{"compound": "Si3Ge (P-4m2) with Pb on 12.5% of the Ge sites (1.5×10²¹ cm⁻³)", "system": "ordered alloy, periodic array of neutral dopants, at the undoped r2SCAN lattice, no spin-orbit coupling", "method": "DFT-r2SCAN", "remark": "not checked against measurements", "height of the conduction valley at 0.33 of the Γ-to-Z distance above the conduction band minimum in the pristine host [eV]": 0.189, "change on doping of the conduction-band valley energy at 0.33 from Γ to Z relative to E_C [eV]": 0.097}